Calculated properties

Within r2SCAN, a Σ27(115) grain boundary in Cu with C in hole 2 is found to have an excess volume per unit area of 0.531 Å and a grain boundary specific resistivity of 0.7017 fΩ m².
wide sample 7 of the contact of amorphous Ti$_{0.50}$Si$_{0.50}$ on silicon with Si replaced by Sn at plane 3, site 1 (4 Si neighbours) was studied in HSE06 + SOC, where its segregation energy E$_{seg}$ from the bulk equals 0.115 eV and its Φ$_{Bn}$ shift equals -0.0637 eV.
a Σ11(113) GB in Ir with interstitial S at site 1 was studied in PET-MAD (a learned potential), where its per-defect segregation energy equals -0.762 eV, its grain-boundary energy γ$_{GB}$ equals -0.537 J/m² and its excess volume per unit area equals 1.14 Å.
Within HSE06 + SOC, sample 13 of the S-doped a-Ti$_{0.50}$Si$_{0.50}$/Si contact (dopant on Si site 12 of the film, coordination shell of 7 Ti) is found to have a segregation energy E$_{seg}$ from the bulk of -2.88 eV and a Φ$_{Bn}$ shift of 0.068 eV.